DFT results

We ran one-shot HSE06 on r2SCAN+rVV10 orbitals and geometries on a free-standing cubic (P-43m) HfO2(111) slab with 4 cation layers (uncovered surfaces, symmetry kept fixed) (remark: this method missed its lab check; keeps its phase only while its symmetry is held; the k-mesh can miss a band edge) and found that its bulk-referenced IP of the surface with the higher vacuum energy is 8.43 eV and its IE from the bulk valence band edge (lower-E_vac face) is 8.38 eV.
When a free-standing ZrO2 slab (parent phase: polar orthorhombic Pca21, orientation: (111), cation layers: 5) (polar axis [001], NH occupying surface O sites at a coverage of 4 per 46 Å² on each face) is calculated with r2SCAN+rVV10 (remark: not checked against measurements; sensitive to the arrangement of H; the k-mesh can miss a band edge), the ionisation energy of the positively polarised face is 4.07 eV, the ionization potential of the negatively polarized surface is 5.34 eV, the χ (P⁺ surface) is 1.15 eV, the electron affinity χ of the negatively poled surface is 2.43 eV and the calculated bandgap (counting any surface states) is 2.92 eV.
When a free-standing (100) film of 6 cation layers cut from polar orthorhombic (Pca21) Hf0.5Zr0.5O2 (polar axis c, Hf and Zr in alternate planes, with 1 × (O replaced by NH) on each face per 26 Å² cell) is calculated with one-shot HSE06 on r2SCAN+rVV10 orbitals and geometries (remark: not checked against measurements; sensitive to the arrangement of H; the k-mesh can miss a band edge), the ionisation energy of the positively polarised face is 6.10 eV, the ionization potential of the negatively polarized surface is 6.32 eV, the χ (P⁺ surface) is 2.08 eV, the electron affinity χ of the negatively poled surface is 2.30 eV and the calculated bandgap (counting any surface states) is 4.02 eV.